First-principles data

monoclinic HfO2, carbon-hydrogen pair (C_O–H_i), on the O site with 3 Hf neighbours at a mean 2.08 Å, net spin 1 μB at charge +2 and 0 μB at charge +1 by HISS (remark: it has rearranged away from the named sites; one charge is never the lowest (negative U); the host also self-traps holes; such values missed their lab check) => luminescence band width at 0 K for capture of a hole by the defect with charge +1 0.57 eV